HSE06 ΔSCF on r²SCAN geometries gives W on Ga's site in InGaZnO4 (P2/m) (Ga and Zn ordered in rows, charge +3, atom: O with 1 W at 1.79 Å and 2 Zn at 2.11 Å, 1.8 Å from the defect) (remark: such values missed their lab check) an O 1s core-level shift relative to the same site in the perfect crystal of 2.60 eV and an O 1s core-level binding energy shift relative to the average over O sites in the perfect crystal of 2.66 eV.